First-principles data

HSE06 hybrid DFT gives In_i point defect near the interface of a-HfO2 on a-InGaZn4O7 (6.0 Å into the amorphous HfO2 from interface 1, bonded to 6 O at charge +3, bonded to 1 Hf + 3 O at charge +1) (remark: one site in one model; shallow levels aren't counted) a stable defect charge from VBM to CBM of amorphous InGaZn4O7 of 3 e.

TASK gives In on Al's site near the interface of amorphous Al2O3 on amorphous InGaZn4O7 (0.9 Å into the amorphous Al2O3 from interface 2, at a site bonded to 5 O) (remark: one site in one model; shallow levels aren't counted) a stable defect charge from VBM to CBM of amorphous InGaZn4O7 of 0.00 e.